HSE06 run on wurtzite GaN, complex formed by Li at the Ga position and S at the N position, charge 0, spin 1/2, about Cs symmetry, nucleus: Ga with 4 N at 1.94 to 1.95 Å, 3.52 Å from the atom with the most spin (remark: the isotropic part lacks core polarization) finished: isotropic ⁶⁹Ga hyperfine coupling a = -9.52 MHz, axial ⁶⁹Ga hyperfine coupling b (A∥ = a + 2b) = 0.46 MHz